WC gives the cubic Cu3 Ni1 (1 1 1) surface (space group Pm-3m) (6.1 Å thick film) (remark: doubtful: it includes the strain energy of another functional's geometry) a surface energy of 1.80 J/m².
DFT (r2SCAN) predicts that the (110) surface of PtAgCuZn (space group Pmm2) (8.9 Å film) has a mean distance to the nearest neighbour of 2.602 Å, a distance between the film's outermost nuclei of 7.072 Å and a shortest distance between two atoms of 2.554 Å.
DFT-PBEsol gives the tetragonal As2 Ba1 Co1 Fe1 (1 0 0) surface (space group I-4m2) (5.8 Å thick film) (remark: doubtful) a work function of 3.65 eV.
DFT-PBE predicts that carbon-site arsenic (site 2 of 3) in monoclinic C3 Ge1 Si4 (space group Cm) (doped with 8.33% arsenic) has a density of states within about 0.4 eV of the Fermi level of 0.098 states/eV per atom.
DFT-PBEsol predicts that monoclinic Ni1 Pt3 Si4 (space group Pm) has a lattice constant a of 5.425 Å, a lattice constant b of 3.559 Å and a lattice constant c of 5.857 Å.
DFT-PBEsol gives Sn6Ge8SiC5 (space group Pm) an energy of mixing from Sn3Ge4Si3 and Sn3Ge4C3 in the R3m structure of 54.91 meV/atom.
DFT-PBEsol gives ZrSnSe2Te2 (space group Pm) (remark: doubtful: it includes the strain energy of another functional's geometry) an energy of formation of -0.63 eV per atom.
DFT-PBE gives monoclinic As2 Ge1 O1 Ti1 (space group P2_1) a highest zone-centre vibration of the computed cell of 705.2 cm⁻¹ and a hole mass (harmonic mean over directions) of 1.014 m_e.
optB88-vdW predicts that rhombohedral ordered Sn0.5Ge0.25Si0.25 (space group R3m) has a calculated gap between filled and empty levels of 0.000 eV.
DFT-PBE predicts that the (001) surface of Mo2Re (space group Fmmm) (13.2 Å film) has a surface energy of 2.97 J/m².
PBE+D3(BJ) gives a sheet of AuSbS2 (space group P4mm) (3 layers) a mean distance to the nearest neighbour of 2.507 Å, a height between the outermost atoms of 8.525 Å and a mean spacing of the layers of 3.646 Å.
DFT (r2SCAN) predicts that the FeB-type HfSi (1 0 0) surface (13.7 Å thick film) has a work function of 2.67 eV.